surface reaction RuO3(OH)_ads → RuO3_ads + OH_ads over Ru(10-11) by r²SCAN+rVV10//rev-vdW-DF2 (remark: this method puts whole depositions too far uphill; a bond is so stretched that an adsorbate may be little more than its pieces) → reaction energy (each species adsorbed separately) -0.21 eV